Computed values

| crystal | space group | system | functional | remark | specific surface energy [J/m²] | observed |
|---|---|---|---|---|---|---|
| C | Immm | (211) slab | r²SCAN+rVV10 | - | 0.1 | C (graphite, P63/mmc): mean surface energy 0.11 J/m² (powder) |
| PbMg2ZrO6 | R-3 | (10-14) surface | r2SCAN meta-GGA | - | 1.3 | - |
| LiCd2AlTe4 | I-4 | (102) surface | r2SCAN meta-GGA | may be polar | 0.4 | - |
| MgNi2Pt9Zn4 | Pmmm | (021) surface | r2SCAN meta-GGA | - | 1.8 | - |
| PdPtCdBi | Cmcm | (151) slab | r2SCAN meta-GGA | - | 0.8 | - |
| CsCuPd3Se4 | P3m1 | (11-22) surface | r²SCAN+rVV10 | may be polar | 0.6 | - |
| Y2RuIr | Pmma | (111) surface | r2SCAN meta-GGA | - | 1.3 | - |
| Rb$_2$VSe$_3$ | C2/m | (001) slab | r²SCAN+rVV10 | - | 0.3 | - |